bare Ru(0001) surface versus a methylated amorphous SiO2 surface used to model SiOCH, with 2.8 Si-CH3 and 1.4 OH per nm², initial uptake of bis(ethylcyclopentadienyl)ruthenium after the inhibitor hexafluoroacetylacetone (enol) (100 Pa; a full layer wherever it stays), precursor pressure at the surface 10 Pa
functional: transition-state theory on rev-vdW-DF2//r2SCAN+rVV10 (no better than guessing on published processes)
remark: this method missed its lab check on sticking probabilities; first steps on ideal surfaces, not a film's selectivity; one patch of a glass that a learned potential made; the limits are for a further step that takes 1 s or no time; the slab may have a lower form; this approach missed its lab check on selectivity; uptake on Ru(0001) is rough; uptake on SiOCH may be too high
lower limit of log10 of the uptake rate on Ru(0001) over that on SiOCH (150 °C): 11.1
upper limit of log10 of the uptake rate on Ru(0001) over that on SiOCH (150 °C): 14.1